DFT results

HSE12 run on strontium lanthanum gallate(100) in I4mm, no. 107, 5.8 Å slab finished: theoretical E_g^dir = 4.008 eV